r²SCAN molecular dynamics gives the O recoil in HfO2 (monoclinic baddeleyite structure, axes a < b < c, β = 99°, bonded to 4 Hf, 192-atom cell at 0 K, kicked along [1 0.58 -0.25], 31° from pointing at a bonded neighbour, on a line that passes 1.0 Å from the O atom 2.8 Å ahead, one trajectory after a recoil of 35.7 eV) a residual Hf vacancy count of 0.00, a residual O vacancy count of 1, a total number of atoms left in interstitial, off-lattice or antisite positions of 1, a like-atom replacement count of 1 and a final PKA distance d_final from its starting site of 3.2 Å.